Calculations on VCrB$_{7}$C (space group Pm) with WC yield a density of states within about 0.2 eV of the Fermi energy of 0.123 states/eV per atom.
Calculations on NbSi6C5Ge2 (space group R3m) with r2SCAN+rVV10 yield a density of states within about 0.4 eV of the Fermi energy of 0.292 states/eV per atom.
With DFT-PBEsol, we obtain for clausthalite (PbSe) an a-axis length of 6.103 Å, a mass density of 8.363 g/cc, a ⟨d$_{NN}$⟩ of 3.051 Å, a minimum first-shell distance around Se of 3.051 Å and a maximum first-shell Se–neighbour separation r$_{max}$ of 3.051 Å. Experimentally, it has a = 6.124 Å (halite, 298 K) and a density of 8.1 g/cm³ (300 K).
Calculations on HfNbN2 (space group P-6m2) with DFT-r2SCAN yield a cell volume per atom of 11 Å³/atom.
Calculations on ordered Hf$_{0.4}$Zr$_{0.6}$C (space group R$\bar{3}$m) with PET-OMAD-S (machine-learned potential) yield a Voigt–Reuss–Hill shear modulus of 149.3 GPa, an E$_{Hill}$ of 367.4 GPa, an elastic stiffness constant C$_{11}$ of 417.4 GPa, an elastic stiffness constant C$_{12}$ of 118.5 GPa, an elastic stiffness constant C$_{13}$ of 144.6 GPa and an elastic stiffness constant C$_{33}$ of 391.8 GPa.
Calculations on ordered W$_{0.75}$Mo$_{0.25}$Se$_{2}$ (space group Imm2) (+3% axial strain along [001] at fixed cross-section) with rVV10 yield a calculated E$_{g}$^dir of 1.151 eV.
With DFT (LDA), we obtain for InAl2N3 (space group P3m1) (+1% uniaxial strain along [11-20]) (remark: doubtful: it includes the strain energy of another functional's geometry) a ΔE vs. the undeformed cell of 3.391 meV atom⁻¹.
Calculations on kappa-Co3AlC (space group Pm-3m) with DFT-PBE (remark: doubtful) yield a density of states within about 0.2 eV of the Fermi energy of 0.532 states/eV per atom.